Q: What does HSE06 hybrid DFT give for TiMg4Pb3O12 (space group #1)?
A: The computed band gap is 2.72 eV.

Q: What does r2SCAN+rVV10 give for layered RhLiO2?
A: The formation energy is -1.46 eV per atom.

Task: estimate the r2SCAN meta-GGA result for LuBe2B2C (space group I4/mmm).
Answer: volume 10.0 Å³ per atom

Task: estimate the scattering in proportion to the density of states in r2SCAN result for RhCuK2Cl6 (space group #148) (temperature: 600).
Answer: Seebeck coefficient without doping at 600 K, with scattering in proportion to the density of states -579 μV/K